Within optB86b-vdW, GeSi2Te3 (R3m) is found to have an energy of formation of 0.0 eV/atom.

Ti3Nb2Fe3Ru2Sb5 (Imm2) (double counting: fixed, bands: r2scan, kelvin: 600) was studied in r2SCAN+DMFT at 600 K with a fixed double counting, paramagnetic, where its paramagnet's gap by DMFT equals 0.0 eV, its paramagnet's largest lasting local moment along one axis by DMFT equals 0.80 μB and its largest instantaneous local moment along one axis by DMFT equals 1.80 μB.

Zn3ScN3 (P63/mmc) was studied in r2SCAN, where its volume equals 11 Å³/atom.

Within r2SCAN+rVV10, Cu₃VS₃ (P2, monoclinic) is found to have an energy of formation of -0.6 eV/atom.

Sc₂Te₂Se (C2/c, monoclinic) was studied in r2SCAN+rVV10, where its density equals 5.03 g/cm³, its energy above competing phases equals 21 meV/atom and its cohesive energy equals 4.83 eV/atom.

CuIn₂Si₂N₅ (Pnma, orthorhombic) was studied in r2SCAN, where its net moment equals 0.0 μB/atom.

beta-MnB(211) surface was studied in r2SCAN, where its surface energy equals 2.7 J/m2.

Mg₃AgSb₃ (P3m1, trigonal) was studied in r2SCAN+rVV10, where its density equals 5.17 g/cm³, its energy above competing phases equals 32 meV/atom and its states at Fermi level equals 0.10 per eV per atom.

Co₃NiSb₄ (P3̄m1, trigonal) was studied in r2SCAN, where its shear modulus equals 70 GPa and its Young's modulus equals 175 GPa.

ordered Sc₀.₇₅Al₀.₂₅N (Pmn2₁, orthorhombic) was studied in r2SCAN, where its volume equals 11 Å³/atom.

Within r2SCANh, MgBeH4 (Cmcm) is found to have a net moment of 0.0 μB/atom.

Within r2SCAN, AmFe2 (Fd-3m) is found to have a volume of 16 Å³/atom.